Simulation summary

1. Br-substituted hydroxylated MgO(111) (13.1 bridging OH/nm² before substitution, 9.8 OH/nm² replaced), in-plane supercell area: 0.92 nm2: r²SCAN+rVV10 (remark: a rebuilt layer, which a real surface needn't reach) mean Bader charge before modification of surface Mg bonded to 1 Br of the added atoms 1.75 e, final-state mean Bader charge of surface magnesium bonded to 1 added Br 1.73 e, ⟨d(Mg–O)⟩ of the intact back bonds before modification for surface Mg bonded to 1 of the added Br atoms 2.081 angstrom, mean bond distance from surface Mg carrying 1 added Br to its back-bonded O neighbours, intact bonds, after modification 2.021 angstrom
2. initially bare β-Si3N4(10-10), after adsorbing 2.3 HBr per nm², 1.32 nm² cell: r²SCAN+rVV10 (remark: a rebuilt layer, which a real surface needn't reach) mean Bader charge before modification of surface N bonded to 1 H of the added atoms -2.28 e, final-state mean Bader charge of surface nitrogen bonded to 1 added H -2.03 e, ⟨d(N–Si)⟩ of the intact back bonds before modification for surface N bonded to 1 of the added H atoms 1.614 angstrom, mean bond distance from surface N carrying 1 added H to its back-bonded Si neighbours, intact bonds, after modification 1.692 angstrom
3. initially bare Ru(0001), after adsorbing 1.3 I per nm², 0.76 nm² cell: r²SCAN+rVV10 mean Bader charge before modification of surface Ru bonded to 1 I of the added atoms -0.06 e, final-state mean Bader charge of surface ruthenium bonded to 1 added I -0.01 e, ⟨d(Ru–Ru)⟩ of the intact back bonds before modification for surface Ru bonded to 1 of the added I atoms 2.656 angstrom, ⟨d(Ru–Ru)⟩ of the intact back bonds after modification for surface Ru bonded to 1 of the added I atoms 2.676 angstrom
4. F-terminated Si(111) (one F per top Si atom) with 6.9 F per nm² additionally adsorbed, in-plane supercell area: 1.15 nm2: r²SCAN+rVV10 (remark: a rebuilt layer, which a real surface needn't reach) mean Bader charge before the modification, lifted surface Si bonded to 1 F of the added atoms 0.88 e, mean net Bader charge after modification, lifted surface Si atoms bonded to 1 added F atoms 2.48 e
5. AlN(0001) with every outermost Al singly capped (NH<sub>2</sub>:NH<sub>3</sub> = 3:1), after adsorptive uptake of 4.0 HCl nm⁻², in-plane supercell area: 1.00 nm2: r²SCAN+rVV10 (remark: the polar slab has an unscreened field) mean Bader charge before the modification, lifted surface N bonded to 1 H of the added atoms -1.53 e, mean net Bader charge after modification, lifted surface N atoms bonded to 1 added H atoms -1.12 e
6. initially bare Ag(111), after adsorbing 3.5 Br per nm², 0.86 nm² cell: r²SCAN+rVV10 mean Bader charge before modification of surface Ag bonded to 1 Br of the added atoms -0.02 e, final-state mean Bader charge of surface silver bonded to 1 added Br 0.12 e, ⟨d(Ag–Ag)⟩ of the intact back bonds before modification for surface Ag bonded to 1 of the added Br atoms 2.881 angstrom, ⟨d(Ag–Ag)⟩ of the intact back bonds after modification for surface Ag bonded to 1 of the added Br atoms 2.885 angstrom
7. Ge(111), with one H on each top Ge atom, after adsorbing 1.6 H per nm², 1.25 nm² cell: r²SCAN+rVV10 (remark: a rebuilt layer, which a real surface needn't reach) mean Bader charge before modification of surface Ge bonded to 1 H of the added atoms 0.00 e, final-state mean Bader charge of surface germanium bonded to 1 added H 0.31 e, ⟨d(Ge–Ge)⟩ of the intact back bonds before modification for surface Ge bonded to 1 of the added H atoms 2.444 angstrom, ⟨d(Ge–Ge)⟩ of the intact back bonds after modification for surface Ge bonded to 1 of the added H atoms 2.452 angstrom
8. I-covered W(110) at a coverage of 1.2 I atoms/nm², starting from the clean surface, in-plane supercell area: 0.85 nm2: r²SCAN+rVV10 mean Bader charge before modification of surface W bonded to 1 I of the added atoms -0.07 e, final-state mean Bader charge of surface tungsten bonded to 1 added I 0.05 e, ⟨d(W–W)⟩ of the intact back bonds before modification for surface W bonded to 1 of the added I atoms 2.718 angstrom, ⟨d(W–W)⟩ of the intact back bonds after modification for surface W bonded to 1 of the added I atoms 2.741 angstrom